Simulation summary

| Crystal | Symmetry | System | Theory | Result |
|---|---|---|---|---|
| Al<sub>5</sub>Co<sub>2</sub>Cu<sub>2</sub>Rh | C2/m, #12 | - | MACE-MPA-0 (machine-learned potential) | V/N 14 Å³/atom |
| ClCsF<sub>2</sub> | P6<sub>3</sub>/mmc, #194 | - | WC | E<sub>form</sub> -1.7 eV/atom |
| MgSn5O6 | P4mm | - | PET-MAD-S 1.6+D3(BJ) (machine-learned potential) | V/N 18 Å³/atom |
| CoLa<sub>2</sub>O<sub>12</sub>PbSrTe<sub>2</sub> | R3, #146 | - | DFT-HSE06 | V/N 13 Å³/atom |
| CdCu<sub>2</sub>Se<sub>4</sub>Si | I-42m, #121 | - | DFT-r2SCAN | E<sub>form</sub> -0.5 eV/atom |
| orthorhombic potassium metaniobate | - | at p = 10 GPa | AM05 | calculated bandgap energy 1.8 eV |
| CaF<sub>6</sub>In | Fm-3m, #225 | biaxial ε<sub>∥</sub> = +3%, (001) plane | DFT-r2SCAN | V/N 21 Å³/atom |
| AgLuSSe<sub>2</sub>Sr | Cmcm, #63 | - | DFT-r2SCAN | calculated bandgap energy 1.9 eV |